{"compound": "AlC2Zr3 MAX phase", "system": "point defect Cd_Zr (6-fold site), 1 in every 18 substituted", "method": "DFT-HSE06", "ΔE_sub [eV]": 6.2}
{"compound": "C14 Co2Nb", "space_group": "P63/mmc, no. 194", "system": "point defect Fe_Co (site 1 of 2), 1 in every 24 substituted", "method": "DFT-PBEsol", "ΔE_sub [eV]": -0.1}